DFT results

compound; symmetry; case; functional; remark; result
acetic acid adsorbed on Si(111), with one Cl on each top Si atom; -; undissociated, 0.87 molecules/nm²; RPBE-D3//r2SCAN+rVV10; not checked against measurements; E_ads (negative for stable adsorption) -0.21 eV
Ru(0001) slab, initially bare, with Br surface coverage of 11.9 atoms per square nanometre; -; simulation cell with a 0.76 nm² cross-section parallel to the surface; r2SCAN+rVV10; a rebuilt layer, which a real surface needn't reach; "mean Bader charge before modification of surface Ru bonded to 1 Br of the added atoms -0.06 e; ⟨q_Bader⟩ after modification, surface Ru coordinated by 1 added Br 0.14 e; initial mean bond distance to back-bonded Ru neighbours, intact bonds, for surface Ru that takes up 1 added Br 2.654 Å; mean interatomic distance along intact Ru–Ru back bonds in the modified surface, for surface Ru binding 1 added Br 2.645 Å"
a-InGaZnO₄ (cooling rate 3 K/ps); -; "Ga atom (bonded to 4 O; 3.61 Å from the defect) at interstitial H (charge +1; as a hydroxyl; nearest metals Zn at 2.4 Å, Zn at 2.5 Å, In at 2.6 Å, Ga at 2.9 Å and In at 3.0 Å)"; HSE06 on r2SCAN geometries; "such values missed their lab check; a learned potential made the glass; includes a lasting rearrangement of the glass"; ⁷¹Ga quadrupole coupling constant (C_Q) 18.7 MHz
amorphous SiO₂ with 4.1 OH per 100 Å² of surface; -; "reaction C4H11O3Si* + H* → Si(nBu)(OH)3 at a full inhibitor layer of butyltrihydroxysilane (bound by Si(nBu)(OH)3 + H* → SiC4H11O2* + H2O; 2.8 per nm²), cell footprint 1.45 nm²"; r2SCAN+rVV10; "one patch of a glass that a learned potential made; the slab has a lower form"; product-state length of the newly formed O–Si bond 1.65 Å
GaN; P63mc; ordered alloy with Sc on 1 of 2 Ga sites, wurtzite structure, neutral GaScN2 cell of symmetry P3m1, Sc fills whole (0001) planes, in shear on (10-10) along [-12-10], other stresses relaxed; DFT (r2SCAN); "not checked against measurements; earlier instabilities weren't tested"; "theoretical strength in shear τth (first local maximum of the Cauchy stress) 8.26 GPa; shear strain (engineering) at peak stress 17.5 %; change in ideal shear strength relative to the pure host -60.1 %"
TiCl₄ on fluorinated α-Al₂O₃(11̄02) with a terminal F coverage of 8.2 nm⁻² and a bridging F coverage of 8.2 nm⁻²; -; undissociated, 0.82 molecules/nm²; RPBE-D3//r2SCAN+rVV10; "not checked against measurements; the surface is metastable, as it has a lower form; at best metastable, as a reacted form is lower in r2SCAN+rVV10; a bond of the surface opens"; E_ads (negative for stable adsorption) -1.05 eV
wurtzite Al₀.₆₇Sc₀.₃₃N containing 8.33 at.% lanthanum relative to total cations; -; Al₂₈Sc₁₆La₄N₄₈ SQS (one configuration), (0001) film strained biaxially by +1%, homogeneous +P to -P or reverse switching through the layered hexagonal structure; r2SCAN+rVV10; not checked against measurements; "activation barrier for ferroelectric switching 247.4 meV per formula unit; total energy change on polarization reversal with the dopant configuration frozen 11.1 meV per formula unit; ferroelectric polarization Ps along c, half of the total reversal 2P_s 98.2 μC cm⁻²"
t-phase (P42/nmc) ZrO₂ with an uncompensated O-vacancy concentration of 3.12% of O sites; -; in-plane lattice fixed to that of the (001)-oriented polar phase under +2% biaxial strain, own lowest-energy orientation, Zr₃₂O₆₂ supercell; r2SCAN+rVV10; the atoms moved further after the cell was relaxed, which leaves some stress; "mean Bader charge on Zr atoms 2.62 e; mean Bader charge on O atoms -1.35 e"
Zr2Ag; I4/mmm; -; r2SCAN + Boltzmann transport with electron-phonon scattering; this method missed its lab check on Hall coefficients for a constant mean free path; "low-field ordinary Hall constant at 295 K for a field applied along the a direction (positive if hole-like) 5.68 ×10⁻¹⁰ m³/C; low-field ordinary RH (295 K, H ∥ c) 0.830 ×10⁻¹⁰ m³/C; direction-averaged ordinary low-field Hall coefficient RH at 295 K (negative for electrons) 4.07 ×10⁻¹⁰ m³/C; phonon-limited μH at 295 K (from directional averages) 16 cm²/Vs"
β-Si₃N₄(0001) with surface densities of 6.0 nm⁻² for NH₂ and 6.0 nm⁻² for NH; -; band of the N-H stretch of hydrogen-bonded NH bonded to two Si (one mode per cell) at the reacting site after the step N-H* + SiH3(NiPr2) → N-SiH3* + HNiPr2, cell covering 1.5 square nanometres; r2SCAN+rVV10; the product may have lower forms; "mean bond length ⟨r⟩ of the stretching bonds 1.019 Å; Cartesian IFC between the bonded atoms in the bond direction 38.4 eV/Å²; d(H···N) 2.03 Å"
monoclinic HfO₂(1̄11) hydroxylated to 2.3 bridged and 2.3 terminal OH groups/nm²; -; "Cl atom (in Cl3Zr; bonded to Zr, and to Hf of the surface; Cl-Zr 2.53 Å, Cl-surface Hf 2.69 Å) of the adsorbed product of the step O-H* + ZrCl4 → O-ZrCl3* + HCl, adsorbed at a surface density of 0.76 × 10¹⁴ per cm²"; r2SCAN ΔSCF on r2SCAN+rVV10 geometries; "not checked against measurements; the product may have lower forms"; "Cl 2p3/2 binding energy shift relative to Cl bonded to Zr in gas-phase ZrCl₄ -2.13 eV; initial-state Cl 2p3/2 chemical shift referenced to Zr-bonded Cl in the free ZrCl₄ molecule -0.95 eV; screening contribution to the Cl 2p3/2 binding energy shift with respect to Cl bound to Zr in gaseous ZrCl₄ -1.18 eV"
bare Mo(110); -; "F atom (in F3Si; bonded to Si, and to Mo of the surface; one of 2 alike) of reacted SiF4 (split into F3Si (on Mo) and F (on Mo)), coverage 0.89 per nm²"; RPBE ΔSCF on r2SCAN+rVV10 geometries; "its lab check passed, but had no case like this; other products may be lower"; F 1s core-level binding energy relative to EF (calibrated against one experimental peak) 685.69 eV
TiN (100), bare; -; "reaction [C2H3O2]* + Mo(C6H6)2 → [C2H3O2]Mo(C6H6)* + C6H6 at a full inhibitor layer of acetic acid (bound by AcOH → C2H3O2* + ½ H2; 5.6 per nm²), 1.78 nm² supercell, gas pressure 10 Pa"; transition-state theory on r2SCAN+rVV10; "not checked against measurements; from a constrained structure, not a true saddle; with estimated vibrations"; "Arrhenius Ea of the reaction from the adsorbed state at 250 °C 3.63 eV; base-10 logarithm of the Arrhenius A factor for reaction from the adsorbed precursor state in s⁻¹ at 250 °C 12.7; log10 of the first-order rate constant for reaction of the adsorbed species, in s⁻¹, at 250 °C -22.3; log10(k_−1/s⁻¹) for the reverse step at 250 °C -3.9"
gaseous AlMe(NEtMe)⁻; -; singlet, anion of: (ethylmethylamido)(methyl)aluminium; ωB97X-D3(BJ); -; "Hirshfeld charge of the aluminum atom -0.18 e; sum of Hirshfeld atomic charges over the CH3 ligand -0.38 e; net charge on the NEtMe moiety from Hirshfeld population analysis -0.44 e"
intermediate of the gas-phase ligand exchange Al(CH3)2Cl + AlCl3 → Al(CH3)Cl2 + Al(CH3)Cl2; -; 2S+1 = 1, both reactant-side and product-side bonds present; ωB97X-D3(BJ); -; "molar entropy at 298 K and 1 bar referenced to the isolated reactants -180.6 J/(mol K); r(Al–Al) for the extra bond between the two reactant fragments 2.75 Å; bond order from Mayer analysis of the extra Al···Al contact between the two reacting species 0.16; net charge of the first reactant fragment from Hirshfeld population analysis 0.06 e"
wurtzite AlN containing 33.3 at.% gallium relative to total cations; -; zero pressure, one Al₃₂Ga₁₆N₄₈ SQS; DFT (r2SCAN); -; "cell parameter a 3.131 Å; unit-cell edge c 5.056 Å"
wurtzite GaN containing 8.33 at.% dysprosium relative to total cations; -; zero stress, one Ga₄₄Dy₄N₄₈ special quasirandom structure (SQS), single-domain; hybrid DFT (HSE06); the same calculation in r2SCAN+rVV10 missed its lab check; "d33 piezoelectric coefficient 4.5 pm/V; d31 piezoelectric coefficient -2.1 pm/V; d15 piezoelectric coefficient -3.3 pm/V; piezoelectric strain coefficient d33,f of a laterally clamped film, along c 3.13 pm/V"
the gas-phase addition MoO2F2 + N2H4 → MoO(NH2NH)(OH)F2; -; -; CCSD(T)//ωB97X-D3(BJ); not checked against measurements; ΔH_rxn at 298 K -48.7 kJ/mol
gas-phase ligand exchange between YCl₃ and Al(CH₃)₃ to form Y(CH₃)Cl₂ and Al(CH₃)₂Cl; -; -; collision-limit rate theory on PW6B95-D3(BJ)//ωB97X-D3(BJ); "not checked against measurements; no saddle was found, and the real rate may be far lower; the pair may be trapped as a complex"; "log10 of an upper bound on the high-pressure-limit rate coefficient in cm³ molecule⁻¹ s⁻¹ at 100 °C -17.0; log10 of an upper bound on the high-pressure-limit rate coefficient in cm³ molecule⁻¹ s⁻¹ at 200 °C -15.0; log10 of an upper bound on the high-pressure-limit rate coefficient in cm³ molecule⁻¹ s⁻¹ at 300 °C -13.7; log10 of an upper bound on the high-pressure-limit rate coefficient in cm³ molecule⁻¹ s⁻¹ at 400 °C -12.8"
initially bare Al(110), after adsorbing 8.9 Cl per nm²; -; removal of one surface atom as AlCl(g), 0.90 nm² cell; rev-vdW-DF2//r2SCAN+rVV10; "not checked against measurements; a rebuilt layer, which a real surface needn't reach; an upper bound"; lowest removal energy found among the sites, with any ligands supplied by the surface 1.86 eV
W at the Mo(110)/TiN(111) coincidence interface with Ti-terminated TiN; -; interfacial solute density of one atom per 0.98 nm², 14:13 surface cells in coincidence at 0.8°, TiN side strained by 0.2% and -2.7%; DFT (r2SCAN); "this method missed its lab check; an idealized interface, with no sites tried inside the TiN"; "effect of solute on work of separation, per solute atom, Rice-Wang (positive = cohesion-enhancing, negative = embrittling), Mo-side fracture surface carrying the solute 0.01 eV; solute-induced change in work of separation, with the solute on the Mo side after fracture 0.00 J/m²"
rhombohedral LaAlO₃; -; oxygen–lanthanum divacancy, most stable configuration of each charge state; HSEsol; "rough, as the host's stress is far from linear; depends on the cell's size; not checked against measurements"; "pressure coefficient of the energy separation from the VBM up to the (+1/0) level -18 meV/GPa; pressure coefficient of the energy separation from the (+1/0) level up to the CBM 7 meV/GPa"
additional Ru atom in organosilicate glass (SiCOH) containing one CH3 group for every three Si; -; charge state -1, EF at midgap, averaged over the lowest-energy site of each cell; r2SCAN+rVV10 on r2SCAN geometries; "not checked against measurements; the glass is a bond-switching model"; "E_sol (ref. bulk Ru) 6.12 eV; E_sol vs. isolated Ru atom -0.55 eV"
polar orthorhombic (Pca21) Hf0.5Zr0.5O2 with Ce on 6.25% of the cation sites; -; (111) film at 0% biaxial strain, one quasi-random Hf15Zr15Ce2O64 cell, uniform polarization reversal with oxygen crossing the cation planes, through Pbcm; HSE06 on r2SCAN+rVV10 geometries; -; theoretical band gap (at the transition state) 3.96 eV
gaseous MoH(CO)5; -; name: pentacarbonylhydridomolybdenum; ωB97M-V without VV10//ωB97X-D3(BJ); not checked against measurements; rotationally averaged electronic polarisability in the static limit 18.8 Å^3
single Ir adatom at an A-type step on Ir(111) with In in every other edge site; -; -; transition-state theory on PBEsol with r2SCAN+rVV10's prefactor; "the same calculation in r2SCAN+rVV10 missed its lab check on barriers; the adatom is metastable, as it's lower once it enters or rearranges the surface; the added element's arrangement is assumed"; "jump rate per path parallel to the step at its foot, 25 °C 1.4e-09 s⁻¹; jump rate per path parallel to the step at its foot, 100 °C 2.9e-05 s⁻¹; jump rate per path parallel to the step at its foot, 250 °C 2.3 s⁻¹; jump rate per path parallel to the step at its foot, 400 °C 1200 s⁻¹"
dissociation of adsorbed C₂H₂ into CHC* and H* on Si-terminated Mo₅Si₃(110); -; -; r2SCAN+rVV10//rev-vdW-DF2; the same calculation in rev-vdW-DF2 missed its lab check; "energy barrier for the surface reaction from the adsorbed initial state 1.74 eV; transition-state energy referenced to the vapour-phase reactant -1.20 eV"
the reactant complex of the gas-phase protolysis WF6 + N2H4 → W(NH2NH)F5 + HF; -; singlet; ωB97X-D3(BJ); -; "W–F distance (bond broken in the reaction) 1.88 Å; tungsten-fluorine bond order from Mayer analysis for the bond that the reaction breaks 0.99; H–N distance (bond broken in the reaction) 1.02 Å; hydrogen-nitrogen bond order from Mayer analysis for the bond that the reaction breaks 0.94; W–N distance (bond formed in the reaction) 2.28 Å; Mayer bond order (MBO) of the W–N bond created during the reaction 0.62"
amorphous In-Ga-Zn-O (In:Ga:Zn = 1:1:4); -; "In atom (bonded to 5 O; 3.36 Å from the defect) at an O vacancy holding one H (charge -1; as H on metal; the missing O was bonded to 1 In and 3 Zn; nearest metals Ga at 1.5 Å, In at 1.8 Å, Zn at 2.5 Å, Zn at 2.6 Å and Zn at 3.3 Å)"; DFT (r2SCAN); "such values missed their lab check, which had only other elements; a learned potential made the glass; metals trap two of the electrons, and in HSE06 such forms are almost never as stable as charge +1"; "¹¹⁵In quadrupolar coupling constant C_Q -161 MHz; asymmetry ηQ of the quadrupole coupling tensor 0.78"
ScI₃* + Al* → ScI₂* + AlI* on the Al/Sc-terminated Al₃Sc(111) surface; -; -; rev-vdW-DF2; this method puts whole depositions too far uphill; reaction energy with each species adsorbed separately 0.89 eV
RuAl; Pm-3m; free-standing 1.12 nm thick (111) film, 13 atomic layers, both faces Al-terminated, with 6.5 N atoms/nm² adsorbed in an ordered layer on the top face; PBEsol on rescaled r2SCAN geometries; -; electronic density of states D(EF) per atom of the conducting material 0.790 states/(eV atom)
a single Cu adatom on one layer of pseudomorphic Zn on Cu(100); -; -; r2SCAN+rVV10; the added element's arrangement is assumed; energy change upon incorporation by exchange with a surface atom -0.243 eV